DFT results

Sn$_2$GaNb$_5$ (space group C2/c), $\mathrm{Sn_{Ga}}$ (q = 0), cell size N$_{atoms}$ = 32 by HSE03 => N(E) within ~0.4 eV of E$_F$ 0.503 states/eV per atom
AlCoIr$_2$, (11-20) thin film, ~8 Å thick by BEEF-vdW => net spin moment 0.35 μB per atom